- Hg2SeS (I-42d): a learned potential energy of the lowest competing structure found in a search relative to this crystal (both relaxed with a machine-learning potential, not DFT) 0.0 meV atom⁻¹
- PbSiF₆ (P1̄, triclinic): r²SCAN+rVV10 average volume per atom 12.1 Å³/atom
- SrPb₄Se₅ (I4/mmm, tetragonal): HSE06 hybrid DFT calculated minimum direct energy gap 1.20 eV
- Ba₂N (P6̄m2, hexagonal): rev-vdW-DF2 heat of formation -0.42 eV atom⁻¹
- CaCo2Si2 (I4/mmm), (001) surface, no spin: DFT (PBEsol) γ_surf 1.48 J/m2
- NiSi₃P₄ (I4̄2m, tetragonal): DD-RSH-CAM calculated E_g 0.74 eV
- LiPd₃H₄(201) (Pbam, orthorhombic): r2SCAN meta-GGA workfunction 4.79 eV
- CaZn₉Si₂ (I4₁/amd, tetragonal): r2SCAN meta-GGA magnetic moment per atom 0.00 μ_B/atom